DFT results

Au (Fm-3m), Sc on Au's site at the coherent twin boundary on (111) by r2SCAN (VASP) (remark: this method missed its lab check) → Δγ per 1% of sites (dilute random solution estimate) 0.5 mJ/m²